First-principles data

CrWCl₂F₄ (C2/m) was studied in HSE, where its maximum spin magnetic moment on a single atom equals 3.254 μB.